First-principles data

| crystal | symmetry | system | functional | remark | result |
|---|---|---|---|---|---|
| Cd3AsI3 | Pm | neutral As vacancy, 28-atom cell, from the pure elements | PBEsol | doubtful | ΔE$_{f}$ 2.02 eV |
| Lu$_{4}$Se$_{3}$S | Pm$\bar{3}$m | - | r2SCAN+D4 | - | average DOS within approximately ±0.4 eV of the Fermi level 0.450 states/eV per atom |
| intermetallic Hf$_{4}$V$_{3}$Fe$_{3}$W$_{2}$ | R$\bar{3}$m | - | PBEsol | - | total magnetic moment per atom 0.20 Bohr magnetons per atom |
| ZrRhAu | I4mm | Cu substituting for Rh, 1 in 9 | r2SCAN | - | ΔE$_{sub}$ 0.34 eV |
| Mo4Se7S | R3m | - | GW (G0W0 from r2SCAN) | - | calculated lowest direct band-gap energy E$_{dir}$ 1.768 eV |
| cerium dicarbide | - | (110) thin film, about 10 Å thick, with La for the outermost Ce | vdW-DF2 | - | workfunction 2.80 eV |
| Na$_{2}$CdSiSe$_{4}$ | I$\bar{4}$2m | - | PET-MAD-S 1.6 (machine-learned potential) | - | isotropic shear modulus μ (Hill approximation) 14.41 GPa; VRH Young's modulus 37.28 GPa; elastic stiffness constant C$_{11}$ 41.39 GPa; elastic stiffness constant C$_{12}$ 24.02 GPa; elastic stiffness constant C$_{13}$ 13.95 GPa; elastic stiffness constant C$_{33}$ 92.16 GPa |
| TaIrAl | P-62m | - | PBEsol | - | elastic stiffness constant C$_{33}$ 381.9 GPa; elastic stiffness constant C$_{44}$ 108.5 GPa; Poisson's ratio ν$_{H}$ in the Hill approximation 0.305; longitudinal acoustic velocity (polycrystalline average) 5.107 km s⁻¹; polycrystalline transverse sound velocity 2.707 km s⁻¹; elastic Debye temperature θ$_{D}$ 362.5 K |